crystal & space group & system & lab value & functional & remark & result \\
\hline
Bi3O2Se3 & I4/mmm, tetragonal & - & - & r2SCAN+rVV10 & - & calculated band gap 0.6 eV \\
FeGeSi30 & P1, triclinic & - & - & the study of doping limits (r2SCAN, against HSE06's band edges) & - & n-type doping limit below the conduction band minimum -0.03 eV; Fermi-level limit for hole doping, measured upward from the top of the valence band 0.05 eV \\
Mg9NiAg6 & Pm-3m, cubic & (110)-oriented surface & - & DFT (r2SCAN) & on the Mg5NiAg2 side of (110), next to Ni & energy of dissociatively adsorbed H2 with adjacent fragments, using the r²SCAN functional -1.19 eV \\
Ca11MoC24 & Pm, monoclinic & - & - & DFT (r2SCAN) & the magnetic order is undecided & net magnetization 0.1 μB/atom \\
ordered Ga0.2Al0.8As & Cmc21, orthorhombic & - & - & r2SCAN+rVV10 & - & net magnetization 0.0 μB/atom \\
Cs2Sc5Th3As4Te6 & R-3m, rhombohedral & - & - & DFT (r2SCAN) & - & DOS at the Fermi level 0.36 per eV per atom \\
CaNiGe & P21/c, monoclinic & - & - & DFT (r2SCAN) & - & G 29 GPa; modulus of elasticity 76 GPa \\
Si3N4 & P63/m & - & Si3N4 (amorphous): band gap = 5.0 eV (stoichiometric) & hybrid DFT (HSE06) & - & calculated band gap 5.5 eV \\
Cu2HgSnS4 & I-42m & - & - & r2SCAN+rVV10 & - & B_0 75 GPa \\
Hf5Ni21Pt5Te10 & I4, tetragonal & - & - & DFT (r2SCAN) & - & crystallographic density D_x 10.28 g/cc; cohesive energy E_c 4.76 eV atom⁻¹; DOS at the Fermi level 0.819 per eV per atom \\
BiScSnO6 & P321, trigonal & - & - & an optimally tuned hybrid (PBE-based) & - & tuned percentage of short-range HF exchange 22.1 %; position variance ⟨r²⟩ − ⟨r⟩² of the tuning Wannier function 0.93 Å² \\
Ta8GeSiSb4N2 & I422 & - & - & DFT (r2SCAN) & - & heat of formation -0.1 eV atom⁻¹ \\
BPH & Cm, monoclinic & - & - & DFT (r2SCAN) & - & crystallographic density D_x 2.08 g/cc; E_compound − E_competing phases 55 meV/atom; cohesive energy E_c 4.25 eV atom⁻¹ \\
Hf12PbGe4C6Bi & P-6 & - & - & DFT (r2SCAN) & - & crystallographic density D_x 12.22 g/cc; E_compound − E_competing phases 68 meV/atom; cohesive energy E_c 6.75 eV atom⁻¹; DOS at the Fermi level 0.37 per eV per atom \\
BiAl(BO3)2 & R-3, rhombohedral & - & - & G0W0 with spin-orbit coupling & - & calculated band gap 5.3 eV \\
La3SnC & Pnma, orthorhombic & - & - & DFT (r2SCAN) & - & B_0 48 GPa \\
Sr2BiAlS5 & Pnma & Mg on Al's site & - & r2SCAN+rVV10, against HSE06's band edges & - & Mg acceptor binding energy measured from the VBM 0.63 eV; deepest defect level measured from the nearest band edge 0.63 eV \\
Bi2MgTe4 & Fd-3m, cubic & - & - & r2SCAN+rVV10 & - & calculated smallest direct gap 1.78 eV \\
MnAlBO4 & Pnma, orthorhombic & - & - & r2SCAN+U & - & calculated band gap 4.1 eV \\
SnAs2 & Pa-3, cubic & - & - & r2SCAN+rVV10 & - & E_form of the lowest-energy stoichiometric antisite pair 1.11 eV \\
AcNi2As2 & P4/nmm, tetragonal & - & - & DFT (r2SCAN) & - & G 57 GPa; modulus of elasticity 147 GPa \\
cesium ditungstate (Cs2W2O7) & P-1, triclinic & (010)-oriented surface & - & r2SCAN+U+rVV10 & - & VBM depth below vacuum 4.9 eV \\
CsGdO2 & P63/mmc & - & - & r2SCANh & - & heat of formation -2.8 eV atom⁻¹ \\
Ca15Sc(BO3)(SeO3)15 & P1 & - & - & a learned potential, harmonic, on a structure that the potential relaxed and DFT didn't & - & MLIP-predicted lowest ω_opt(Γ) (< 0 if imaginary) 65 cm⁻¹; highest Γ-point phonon frequency without LO-TO splitting (machine-learning potential) 1326 cm⁻¹; lowest cell-doubling zone-boundary phonon frequency (MLIP, imaginary modes shown as negative) 36 cm⁻¹; imaginary soft-mode frequency from an ML potential (most negative value, 0 if none) 0 cm⁻¹; phonon ω_max (MLIP) 1338 cm⁻¹; average vibrational frequency calculated with a machine-learned force field 368 cm⁻¹ \\